First-principles data

We ran PBE+D3 on Ga$_2$AlAs$_2$P (space group I$\bar{4}$m2) and found that its hole mass (harmonic mean over directions) is 0.163 m_e, its shear modulus (Hill average) is 44.12 GPa, its Young's modulus (Hill average) is 109.6 GPa, its elastic constant C11 is 138.5 GPa and its elastic constant C12 is 24.02 GPa.

We ran PBE on KNaH$_2$Te$_2$ (space group Pm) and found that its hole mass (harmonic mean over directions) is 0.644 m_e.

We ran PBEsol on lithium orthotantalate (space group Pmn2$_1$) (+0.5% axial strain in the [001] direction) (remark: doubtful) and found that its hole mass (harmonic mean over directions) is 3.524 m_e.

We ran PBEsol on TiSn2HfO8 (space group P-1) and found that its hole mass (harmonic mean over directions) is 1.754 m_e, its shear modulus (Hill average) is 96.09 GPa, its Young's modulus (Hill average) is 249.8 GPa, its Poisson's ratio (Hill average) is 0.300 and its longitudinal speed of sound in a polycrystal is 6.960 km/s.

When Li$_2$CdSiSe$_4$ (space group I$\bar{4}$) (+2.4% biaxial strain parallel to (001), zero out-of-plane strain) is calculated with PBEsol, the hole mass (harmonic mean over directions) is 0.883 m_e, the energy relative to the unstrained cell is 5.833 meV/atom and the mean in-plane stress, positive in tension is 1.612 GPa.

When Hf$_2$ZrSSe$_5$ (space group P3m1) is calculated with rev-vdW-DF2 (remark: doubtful: the gap is so narrow that the bands may be inverted), the hole mass (harmonic mean over directions) is 0.258 m_e.

We ran PBE on Mg$_2$Pb$_4$S$_5$Se (space group P3m1) and found that its hole mass (harmonic mean over directions) is 1.247 m_e.

We ran r2SCAN+rVV10 on Ca$_2$ZrGeO$_6$ (space group Amm2) and found that its hole mass (harmonic mean over directions) is 1.686 m_e.

When lead nickel tungstate (space group Fm$\bar{3}$m) is calculated with mBJ (remark: doubtful), the hole mass (harmonic mean over directions) is 0.762 m_e.

We ran rev-vdW-DF2 on Al$_3$B$_5$N$_8$ (space group Pmm2) (at p = 1 GPa) (remark: doubtful) and found that its hole mass (harmonic mean over directions) is 1.106 m_e.

We ran WC on rhombohedral aluminum carbide ((0001) biaxial strain, ε = -1.5%) and found that its hole mass (harmonic mean over directions) is 0.752 m_e.

We ran r2SCAN on YTaO4 (space group P-4m2) and found that its hole mass (harmonic mean over directions) is 1.338 m_e.

When Mo3WS8 (space group Imm2) (-0.75% uniaxial strain along [001]) is calculated with GFN1-xTB (tight binding) (remark: doubtful), the hole mass (harmonic mean over directions) is 1.200 m_e.

When Ga$_2$S$_2$Te (space group I4$_1$md) ((001) biaxial strain, ε = +1.6%) is calculated with LDA (remark: doubtful), the hole mass (harmonic mean over directions) is 1.737 m_e.

We ran PBE on Ge$_3$SiO$_8$ (space group P2/m) (+2% biaxial strain parallel to (100), zero out-of-plane strain) and found that its hole mass (harmonic mean over directions) is 1.464 m_e, its energy relative to the unstrained cell is 12.63 meV/atom and its mean in-plane stress, positive in tension is 10.77 GPa.

When a sheet of In2GaAlSe6 (+1.5% biaxial strain in its plane) is calculated with PBEsol, the hole mass (harmonic mean over directions) is 0.493 m_e, the energy relative to the unstrained cell is 1.849 meV/atom and the mean in-plane stress, positive in tension is 0.531 N/m.

We ran rSCAN on BaAl$_2$ZrO$_6$ (space group P4/mmm) and found that its hole mass (harmonic mean over directions) is 1.879 m_e.

When magnesium hafnate (space group R32) is calculated with PBE (remark: doubtful), the hole mass (harmonic mean over directions) is 1.150 m_e.

We ran optB88-vdW on HgZnSn$_2$O$_6$ (space group R3) ((0001) biaxial strain, ε = +1.2%) (remark: doubtful) and found that its hole mass (harmonic mean over directions) is 3.062 m_e.

When InAlO$_3$ (space group C2/m) (+4.5% axial strain in the [001] direction) is calculated with WC (remark: doubtful), the hole mass (harmonic mean over directions) is 3.266 m_e.

We ran PBE on Y$_2$ScInN$_4$ (space group C2/m) and found that its hole mass (harmonic mean over directions) is 0.647 m_e, its shear modulus (Hill average) is 99.84 GPa, its Young's modulus (Hill average) is 249.2 GPa, its Poisson's ratio (Hill average) is 0.248 and its longitudinal speed of sound in a polycrystal is 7.020 km/s.

We ran WC on BaSrTi2O6 (space group Cm) (+4.5% shear strain between [100] and [010]) and found that its hole mass (harmonic mean over directions) is 1.166 m_e, its energy relative to the unstrained cell is 4.380 meV/atom and its shear stress is 2.816 GPa.

We ran r2SCAN on B$_5$P$_3$As$_2$ (space group R3m) (+3% biaxial strain parallel to (0001), zero out-of-plane strain) and found that its hole mass (harmonic mean over directions) is 0.254 m_e, its energy relative to the unstrained cell is 27.24 meV/atom and its mean in-plane stress, positive in tension is 11.23 GPa.

We ran PBEsol on GaAlSb2 (space group P3m1) and found that its hole mass (harmonic mean over directions) is 0.084 m_e.